DFT results

Q: What does PET-MAD-S 1.6 (machine-learned potential) give for TiAgAl3 (P3m1, no. 156)?
A: The modulus of rigidity (Hill average) is 44.42 GPa, the Hill Young's modulus E_H is 115.8 GPa, the elastic modulus C11 is 159.7 GPa, the elastic modulus C12 is 71.81 GPa, the elastic modulus C13 is 59.59 GPa and the elastic modulus C33 is 180.5 GPa.